Computed values

Hf4Al2CN [P-3m1], -2.4% biaxial strain in the (0001) plane
functional: PW91
density of states N(E) averaged over approximately EF ± 0.2 eV: 0.348 states/eV per atom